{"formula": "YNiGa2(021) surface", "sg": "Cmcm", "case": "top layer Y, then Ga", "xc": "r2SCAN", "outer atoms move out from slab middle (Y) [Å]": -0.10}
{"formula": "CdZnSeS(11-20) surface", "sg": "P3m1", "case": "top layer CdZnSeS, then CdZnSeS", "xc": "r2SCAN", "outer atoms move out from slab middle (Zn) [Å]": -0.52, "outer atoms move out from slab middle (S) [Å]": 0.20, "outer atoms move out from slab middle (Cd) [Å]": -0.39, "outer atoms move out from slab middle (Se) [Å]": 0.07}
{"formula": "K2Pd3S4(001) surface", "sg": "Fddd", "case": "top layer K, then 2 S", "xc": "r2SCAN", "outer atoms move out from slab middle (K) [Å]": -0.07}
{"formula": "Sc4Ir2Cu(10-11) surface", "sg": "R-3m", "case": "top layer Sc, then Ir, Sc and Cu", "xc": "r2SCAN", "outer atoms move out from slab middle (Sc) [Å]": -0.06}
{"formula": "BaNi(SO4)2(100) surface", "sg": "C2/m", "case": "top layer O, then O and S", "xc": "r2SCAN+U", "outer atoms move out from slab middle (O) [Å]": 0.13}
{"formula": "CuIrF6", "sg": "P-1", "case": "(10-1) surface, ending in half a plane of F over 2 F, CuIr, 2 F, 2 F, 2 F, CuIr, 2 F, 2 F, 2 F, CuIr, 2 F and 2 F", "xc": "r2SCAN", "outer atoms move out from slab middle (F) [Å]": 0.09}
{"formula": "PdP2O6(001) surface", "sg": "Pmna", "case": "top layer half a plane of O, then 2 O and PdP2", "xc": "r2SCAN", "outer atoms move out from slab middle (O) [Å]": 0.03}
{"formula": "La3VO6(110) surface", "sg": "Cmc21", "case": "top layer O, then La, O and V", "xc": "r2SCAN+U", "outer atoms move out from slab middle (O) [Å]": -0.31}
{"formula": "La2MgCo", "sg": "C2/m", "case": "(20-1) surface, ending in La over Mg", "xc": "r2SCAN", "outer atoms move out from slab middle (La) [Å]": -0.16}
{"formula": "La6As5Se(131) surface", "sg": "C2/m", "case": "top layer La6As5Se, then La6As5Se", "xc": "r2SCAN+rVV10", "outer atoms move out from slab middle (La) [Å]": -0.10, "outer atoms move out from slab middle (As) [Å]": 0.00, "outer atoms move out from slab middle (Se) [Å]": 0.04}
{"formula": "Ag(AsF6)2(100) surface", "sg": "P-1", "case": "top layer F, then 2 F", "xc": "r2SCAN+rVV10", "outer atoms move out from slab middle (F) [Å]": 0.04}
{"formula": "wurtzite-stannite copper cadmium germanium sulfide(120) surface", "sg": "Pmn21", "case": "top layer Ge, then CuS", "xc": "r2SCAN", "outer atoms move out from slab middle (Ge) [Å]": -0.83}